Calculated properties

| formula | space group | case | functional | remark | ⁷⁵As nuclear quadrupole coupling constant [MHz] | site spin magnetisation (Voronoi-cell integration) [electrons] |
|---|---|---|---|---|---|---|
| zinc-blende GaAs | F-43m | As on Ga's site next to O on As's site, charge 0, spin 1/2, about C3v symmetry, nucleus: As with 3 Ga at 2.45 to 2.48 Å and 1 As at 2.49 Å, 2.49 Å from the atom with the most spin, mean of 3 alike | PBEsol on HSE06 geometries | this charge is never the stable one; the cell is far too small for this state | 96.9 | 0.025 |